| Compound | Symmetry | System | Theory | Result |
|---|---|---|---|---|
| Hf1 S2 Se2 V1 | - | In replacing vanadium in a sheet, 1-in-6 replacement | r²SCAN | a-axis length 3.573 Å; unit-cell edge length b 6.207 Å; distance between the outermost atomic planes 3.155 Å; average of the 6 shortest interatomic distances from the doping site 2.709 Å; change in the in-plane area per atom 2.105 % |
| ZrNi2Si2 | I4/mmm | Fe substituting for Si, 1 in 10 | GGA-PBEsol | a-axis length 3.708 Å; unit cell dimension c 9.733 Å; average of the 5 shortest interatomic distances from the doping site 2.299 Å; ΔV_atom/V_atom -0.187 % |
| Cd5 Hg1 Te6 | C2, No. 5 | - | HSE | a-axis length 14.68 Å; unit-cell edge length b 6.561 Å; unit cell dimension c 9.285 Å; mass per unit volume 5.984 g/cm³; average nearest-neighbor distance ⟨dNN⟩ 2.841 Å; lattice parameter β (conventional cell) 108.4 deg |
| Cu4 In1 La1 | F-43m, No. 216 | Sr replacing La, 1-in-4 replacement | r²SCAN | a-axis length 7.356 Å; average of the 16 shortest interatomic distances from the doping site 3.088 Å; ΔV_atom/V_atom -0.319 % |
| Hf2 Pt2 S3 Se5 | - | isolated sheet | r²SCAN | a-axis length 7.360 Å; unit-cell edge length b 12.23 Å; distance between the outermost atomic planes 3.190 Å |
| Mo1 Nb5 Sn2 | P-4m2, No. 115 | vanadium replacing Nb (site 1 of 2), 5% V substitution | r²SCAN | a-axis length 5.245 Å; unit cell dimension c 5.264 Å; average of the 14 shortest interatomic distances from the doping site 3.031 Å; ΔV_atom/V_atom -0.768 % |
| Co4 Fe6 Ni1 Pt1 | P4mm, No. 99 | Ir replacing Co (site 1 of 4), 25% Ir substitution | r²SCAN | a-axis length 2.830 Å; unit cell dimension c 18.38 Å; average of the 8 shortest interatomic distances from the doping site 2.586 Å; ΔV_atom/V_atom 3.340 % |
| Al8 Cu3 Ir2 Ni3 | P4mm, No. 99 | - | r²SCAN | a-axis length 4.133 Å; unit cell dimension c 11.88 Å |